Computed values

Q: What does HSE06 give for Be on Si's site next to N on C's site in 4H-SiC [P63mc] (in its lowest form at each charge) (remark: not checked against measurements)?
A: The (0/-1) charge transition level above the VBM at -1.5% hydrostatic volume change is 0.545 eV, the (0/-1) charge transition level above the VBM at +1.5% hydrostatic volume change is 0.557 eV, the ε(0/-1) − E_VBM at -2% biaxial (001) strain is 0.503 eV, the ε(0/-1) − E_VBM at +2% biaxial (001) strain is 0.487 eV, the (0/-1) charge transition level above the VBM at -1% strain under uniaxial stress along [100], most favorable defect orientation is 0.506 eV and the (0/-1) charge transition level above the VBM at +1% strain under uniaxial stress along [100], most favorable defect orientation is 0.539 eV.